formula  case  method  remark  log10 of the W(110)/Si$_3$N$_4$ uptake rate ratio at 250 °C  log10 of the W(110)/Si$_3$N$_4$ uptake rate ratio at 400 °C  log10 of the W(110)/Si$_3$N$_4$ uptake rate ratio at 550 °C
bare W(110) versus amorphous Si$_3$N$_4$ with 4.3 NH$_2$ and 4.3 NH per nm²  initial uptake of TaCl5 after the inhibitor (dimethylamino)trimethylsilane (100 Pa; a layer with a one-molecule gap in each cell wherever it stays), precursor partial pressure 10 Pa  transition-state theory on r2SCAN+rVV10 (no better than guessing on published processes)  this method missed its lab check on sticking probabilities; first steps on ideal surfaces, not a film's selectivity; one patch of a glass that a learned potential made; the slab has a lower form; this approach missed its lab check on selectivity; uptake on W(110) may be too high  0.0  0.0  0.1